First-principles data

* H diffusion along the (11-24)[1-100] symmetric tilt grain boundary in hcp Ru: DFT-PBEsol (remark: the same calculation in r2SCAN missed its lab check) energy of the substitutional H above the most stable state of H there 1.45 eV, energy of the interstitial H above the most stable state of H there 0.00 eV